First-principles data

monoclinic GaAlO3 (C2/m), -3% biaxial strain in the (001) plane, other dimensions held / DFT-PBEsol / mean NN distance 1.785 Å / minimum distance from Al to its nearest neighbors 1.745 Å / maximum first-shell bond length around aluminum 1.772 Å
Sr2NbAgO6 (Fm-3m), fixed Sr2NbCuO6 cell / DFT-PBE / mean NN distance 2.117 Å / mean distance d_avg of the 6 nearest atoms from the Ag site 2.048 Å
ZrV3O8 (C2/m), uniaxial strain ∥ [010]: -3%, transverse dimensions constant / DFT-PBEsol / mean NN distance 1.904 Å / minimum distance from Zr to its nearest neighbors 2.050 Å / maximum first-shell bond length around zirconium 2.050 Å
TiWAl2 (Pmmm), shear strain of +2.25% between the [001] and [010] directions / DFT-r2SCAN / mean NN distance 2.707 Å / minimum distance from Ti to its nearest neighbors 2.731 Å / maximum first-shell bond length around titanium 2.869 Å
CsPbI3 (Pm-3m), fixed CsPbBr3 cell / DFT-r2SCAN / mean NN distance 3.219 Å / mean distance d_avg of the 2 nearest atoms from the I site 2.972 Å
AlSbO4 (P3121), on the lattice of AlAsO4 / DFT-PBE / mean NN distance 1.785 Å / mean distance d_avg of the 4 nearest atoms from the Sb site 1.888 Å
GeVCSn (P-4m2), fixed GeSiCSn cell / DFT-PBE / mean NN distance 2.210 Å / mean distance d_avg of the 2 nearest atoms from the V site 1.967 Å
GaSbTe3, sheet, on the lattice of InSbTe3 / DFT-PBEsol / mean NN distance 2.911 Å / out-of-plane distance between the outermost atoms 6.736 Å / mean distance d_avg of the 6 nearest atoms from the Ga site 2.912 Å
Al3GaSb2As2 (Cmm2), (001) in-plane biaxial strain of +3.6%, no out-of-plane cell relaxation / DFT-PBEsol / mean NN distance 2.592 Å / minimum distance from Sb to its nearest neighbors 2.675 Å / maximum first-shell bond length around antimony 2.690 Å
Pt3PdGe4 (Pm), uniaxial strain ∥ [010]: +2%, transverse dimensions constant / DFT-r2SCAN / mean NN distance 2.491 Å / minimum distance from Pd to its nearest neighbors 2.491 Å / maximum first-shell bond length around palladium 3.035 Å
orthorhombic Ni2Ge, shear strain of +6.75% between the [010] and [001] directions / DFT-PBE / mean NN distance 2.368 Å / minimum distance from Ge to its nearest neighbors 2.346 Å / maximum first-shell bond length around germanium 2.829 Å
W4As3Te2I3 (Pm), fixed W4As3Te2Br3 cell / PBE+D3(BJ) / mean NN distance 2.621 Å
InSbSeTe2, sheet, -1% biaxial strain in its plane / DFT-PBE / mean NN distance 2.940 Å / out-of-plane distance between the outermost atoms 6.899 Å / minimum distance from Sb to its nearest neighbors 2.983 Å / maximum first-shell bond length around antimony 3.021 Å
CaCN2 (R-3m), uniaxial strain ∥ [11-20]: +2.4%, transverse dimensions constant / DFT-PBE / mean NN distance 1.551 Å / minimum distance from C to its nearest neighbors 1.238 Å / maximum first-shell bond length around carbon 1.238 Å
Hf2Pt2Se3S5, two-dimensional structure, +1.5% in-plane biaxial strain / DFT-PBEsol / mean NN distance 2.480 Å / out-of-plane distance between the outermost atoms 3.101 Å / minimum distance from Se to its nearest neighbors 2.474 Å / maximum first-shell bond length around selenium 2.675 Å
Si2N2O (Cmc21), (001) in-plane biaxial strain of +1%, no out-of-plane cell relaxation / DFT-PBE / mean NN distance 1.683 Å / minimum distance from Si to its nearest neighbors 1.646 Å / maximum first-shell bond length around silicon 1.752 Å